the reaction C2H2* → CHC* + H* on N-terminated ε-TaN(10-11) | rev-vdW-DF2 (remark: not checked against measurements) | reaction energy (each species adsorbed separately): 0.04 eV
AsPtSr (space group #194), relaxed using the r2SCAN functional | HSE06 + Boltzmann transport with a constant mean free path (remark: not checked against measurements) | transverse orbital magnetoresistance Δρ/ρ (averaged over three axes, with field times mean free path at 100 T nm): 0.40 % | transverse orbital magnetoresistance Δρ/ρ (averaged over three axes, with field times mean free path at 1000 T nm): 17 % | longitudinal orbital magnetoresistance Δρ/ρ (averaged over three axes, with field times mean free path at 100 T nm): 0.13 % | longitudinal orbital magnetoresistance Δρ/ρ (averaged over three axes, with field times mean free path at 1000 T nm): 2.5 %
B2Ir3Lu (space group #191), J ∥ [-12-10] on (10-11), single crystal, Fuchs-Sondheimer-type diffuse surfaces with p = 0 | RPBE + a Boltzmann size-effect model (remark: not checked against measurements; its bulk resistivity comes from a calculation that missed its lab check; the phonons aren't converged; the lattice has imaginary phonons at 295 K in one or more functionals) | thin-film resistivity at 295 K (5 nm thick): 152 μΩ cm | thin-film resistivity at 295 K (10 nm thick): 133 μΩ cm | thin-film resistivity at 295 K (20 nm thick): 124 μΩ cm
C on O's site in a stack of orthorhombic Hf0.5Zr0.5O2 between W(001) electrodes with 6.0 more O per nm², in the electrode's outer plane at interface 1, at a site bonded to 1 W + 2 Zr, 7.5×10¹³ per cm² | PBEsol (remark: one site in one model; the defect moves or rebonds away from this site) | Bader charge of the C atom: -1.35 e
gaseous PH2(NEt2), name: (diethylamino)phosphine | ωB97M-V//ωB97X-D3(BJ) | change in the cation's energy on relaxing from the neutral's geometry: -0.82 eV
zinc blende aluminum monophosphide, Zn_Al center, net charge -1 e | PBEsol | on-site force constant of Zn (in any direction): 7.2 eV/Å²
pristine W(110), reaction C5H7O2* + H2 → Hacac + H* at a full inhibitor layer of acetylacetone (enol) (bound by Hacac → C5H7O2* + ½ H2; 2.7 per nm²), at a gas pressure of 10 Pa, in a 1.48 nm² simulation cell | transition-state theory on r²SCAN+rVV10 (remark: this method missed its lab check on layers' densities and losses; the loss may only thin the layer) | log10 of the net rate per site in s⁻¹, ignoring competing reactions (150 °C): -22.6 | log10 of the net rate per site in s⁻¹, ignoring competing reactions (250 °C): -14.3 | log10 of the net rate per site in s⁻¹, ignoring competing reactions (350 °C): -9.5 | log10 of the net rate per site in s⁻¹, ignoring competing reactions (450 °C): -6.8
underdense amorphous InGaZnO4 of density 4.75 g/cm³, O atom (bonded to 4 Zn; 3.82 Å from the defect) at interstitial H (charge -1; as a hydroxyl; nearest metals Zn at 2.4 Å, In at 2.5 Å, Zn at 2.5 Å, Zn at 2.9 Å and Ga at 3.1 Å) | HSE06 on r²SCAN geometries (remark: such values missed their lab check; a learned potential made the glass; metals trap two of the electrons, and in HSE06 such forms are almost never as stable as charge +1) | quadrupole coupling C_Q of ¹⁷O: 1.68 MHz
elementary step CH2CO* + * → CHCO* + H* on Pt(111) | r²SCAN+rVV10//rev-vdW-DF2 (remark: the same calculation in rev-vdW-DF2 missed its lab check) | activation barrier from the adsorbed reactant: 0.64 eV | energy of the transition state relative to the gas-phase reactant: -1.47 eV
amorphous In-Ga-Zn oxide (In:Ga:Zn = 5:1:6), In atom (bonded to 5 O; 3.15 Å from the defect) at interstitial H (charge -1; as a hydroxyl; nearest metals Zn at 2.4 Å, Zn at 2.5 Å, In at 2.6 Å, In at 2.6 Å and In at 3.1 Å) | LAK on r²SCAN geometries (remark: such values missed their lab check, which had only other elements; a learned potential made the glass; it may ionize in a larger cell; metals trap two of the electrons, and in HSE06 such forms are almost never as stable as charge +1; includes a lasting rearrangement of the glass; the sign means little, as η is near 1) | quadrupole coupling C_Q of ¹¹⁵In: -130 MHz
gaseous ZrBr3 | PBE0-D3(BJ) | dipole moment: 0.00 D | HOMO energy: -6.24 eV | calculated HOMO-LUMO gap: 3.51 eV | zero-point energy: 6.1 kJ/mol | standard entropy at 298 K: 370 J/(mol K)
an isolated pair of neutral Mg and Ru atoms, lowest electronic state found, positive if the Ru end is positive | scalar-relativistic r²SCAN | dipole moment (1.1 Å apart): -0.87 D | dipole moment (1.2 Å apart): -0.73 D | dipole moment (1.3 Å apart): -0.57 D | dipole moment (1.4 Å apart): 0.28 D | dipole moment (1.5 Å apart): -0.08 D | dipole moment (1.6 Å apart): -0.13 D
gas-phase reaction AsCl3 → AsCl2 + Cl | r²SCAN-D4//PBE0-D3(BJ) | bond dissociation enthalpy at 298 K: 309.4 kJ/mol
the gas-phase reaction [Zn(Me-amd)2]2 → 2 Zn(Me-amd)2, Me-amd: N,N'-dimethylacetamidinato | PBE0-D3(BJ) (remark: not checked against measurements) | dissociation enthalpy at 298 K: 132.4 kJ/mol | reaction entropy at 298 K and 1 bar: 244 J/(mol K)
bare Cu(111), reaction [I]* + Ru(EtCp)2 → EtCp* + [I]Ru(EtCp) (Ru(EtCp)2 = bis(ethylcyclopentadienyl)ruthenium) at a full inhibitor layer of iodoethane (bound by EtI → C2H5* + I*; 2.7 per nm²), less one molecule per cell,, 1.48 nm² cell | r²SCAN+rVV10 (remark: an unconfirmed saddle) | Bader charge of the reacting Cu atom at the transition state: 0.10 e | Bader charge of the reacting I atom at the transition state: -0.35 e | Bader charge of the reacting Ru atom at the transition state: 0.66 e
4H-carborundum (space group #186), F_C-P_Si pair, charge-state-specific ground-state geometry | r²SCAN (remark: not checked against measurements) | lowest principal value of the elastic dipole (positive if it expands the crystal) (charge 0): -11.8 eV | middle principal value of the elastic dipole (positive if it expands the crystal) (charge 0): 11.5 eV | highest principal value of the elastic dipole (positive if it expands the crystal) (charge 0): 24.9 eV
CaTiO3 perovskite, (001) film clamped to the lattice of SrRuO3, space group Pmn21 | DD-PBE0 on r²SCAN+rVV10 geometries (remark: not checked against measurements) | calculated band gap: 4.3 eV
TiO2 in the rutile structure with Al on 2 of the Ti sites and 1 O site left vacant in 8 formula units, lowest-energy configuration found, (101) film strained 50% of the way to the SnO2 lattice, space group P1, ideal rutile axes | r²SCAN+rVV10 (remark: not checked against measurements) | lattice constant a: 4.618 Å | lattice constant b: 4.641 Å | lattice constant c: 2.937 Å | volume per formula unit: 31.44 Å³ | largest deviation of a cell angle from 90°: 1.9 degrees
germanium (space group #227), germanium vacancy at the full screw dislocation, Burgers vector 1/2⟨110⟩, line along ⟨110⟩, core structure: glide set, reconstructed with a double period, one defect per 16.1 Å of line | r²SCAN (remark: this method missed its lab check in Si; the clean core has a lower form) | binding energy to the dislocation (positive if they attract, charge 0): 1.78 eV | binding energy to the dislocation (positive if they attract, charge -2): 1.61 eV
binding of C6H6NO6³⁻ to [Ni(H2O)6]²⁺ in water to give [Ni(C6H6NO6)(H2O)2]⁻ and 4 H2O, ligand, in any protonation state: nitrilotriacetate | PBE0-D3(BJ)/SMD//B3LYP-D4 with 12 explicit outer waters (remark: the same calculation in ωB97M-V/SMD missed its lab check; the method's mean absolute error on like measurements is 2.2 log units) | log10 of the binding constant at 25 °C: 22.1
3C-metallic silver | r²SCAN + spin-orbit coupling + Boltzmann transport | electron mean free path at 295 K, as ρλ over the phonon-limited resistivity: 48.6 nm | current-weighted electron mean free path at 295 K: 50.0 nm
breaking of the Si–H bond in Si(OH)3-H by aqueous HF2⁻, microsolvated by 3 extra waters, 1 mol/L etchant, associative route | LC-ωPBE-D3(BJ)/SMD//B3LYP-D4 (remark: this method missed its lab check) | Gibbs energy barrier at 25 °C (largest rise from the reactants or any minimum reached first): 63.9 kJ/mol | log10 of the Eyring rate per bond in s⁻¹ (25 °C, 1 mol/L of etchant): 1.6
ZrSi2/O/ZrSi2 stack ((001)-oriented C49 leads, 7.3 O atoms/nm²), bottom layer named first, in-plane close-packed directions parallel | LAK + Landauer transport (remark: the same calculation in r2SCAN missed its lab check on sharp joins of pure metals; an idealized interface; may not be converged; a lower structure may exist) | specific resistance: 6.35 fΩ m² | mean electron reflection probability: 70.3 % | Landauer conductance per area: 0.1106 ×10¹⁵ S/m²
SiO2(101) (α-cristobalite, 4.9 single silanols/nm²), band of the antisymmetric Si-Cl stretch of Cl bonded to Si (mixed with the skeletal bend at Si bonded to C, two Cl and O; one mode per cell) at the reacting site after the step O-H* + Si(nPr)Cl3 → O-Si(nPr)Cl2* + HCl, slab model with a cell area of 1.6 nm² | r²SCAN+rVV10 (remark: not checked against measurements; the product may have lower forms) | infrared intensity (per cell, field normal to the surface): 6.2 km/mol